First-principles data

formula & symmetry & functional & density [g/cm³] & energy above competing phases [meV/atom] & cohesive energy [eV/atom] \\
\hline
CuF$_7$Sn & I4mm & DFT-r2SCAN & 4.56 & 109 & 3.52 \\